DFT results

compound  symmetry  method  K$_0$ [GPa]
Mg$_8$Bi$_2$O$_{11}$  Aem2  r2SCAN+U  107